rhombohedral AlGaO₃ in R3̄, at 12 GPa by DFT (PBE) => (V − V0)/V0 -4.914 %
AgNaHI in P4mm by DFT (PBE) (remark: doubtful: the gap is so narrow that the bands may be crossed or inverted) => calculated band gap Eg 0.14 eV
Al3N2As in P3m1 by DFT-LDA => electronic density of states near the Fermi level (within about 0.2 eV) 0.187 states/eV per atom
15R-zinc sulfide in R3m, +1% uniaxial strain along [1-100] by TPSS => calculated band gap Eg 2.20 eV; vs observed: unstrained ZnS (phase not stated): band gap 3.67 eV
tetragonal Ru₂NbTi in P4/mmm by DFT (PBEsol) => cell volume per atom 14.8 Å³/atom
orthorhombic Ge₂N₂O in Cmc2₁, +3% biaxial strain in the (001) plane, other dimensions held by HSE03 => calculated lowest direct band-gap energy E_dir 3.247 eV
tetragonal TlNaI₂ in P4/mmm by DFT (PBE) => cell volume per atom 36.4 Å³/atom
orthorhombic PbCs₂O₃ in Cmcm, +3% biaxial strain in the (001) plane, other dimensions held by DFT (PBEsol) => calculated band gap Eg 1.47 eV